Simulation summary

Task: estimate the HSE06 on r2SCAN geometries result for a Ga atom (bonded to 4 O; 3.80 Å from the defect) at interstitial H (charge -1; as a hydroxyl; nearest metals Zn at 2.6 Å, In at 2.6 Å, In at 2.7 Å, Ga at 3.0 Å and In at 3.4 Å) in a-InGaZnO₄ cooled at a rate of 270 × 10¹² K/s (remark: such values missed their lab check; a learned potential made the glass; metals trap two of the electrons, and in HSE06 such forms are almost never as stable as charge +1).
Answer: ⁷¹Ga quadrupolar coupling constant C_Q -16.1 MHz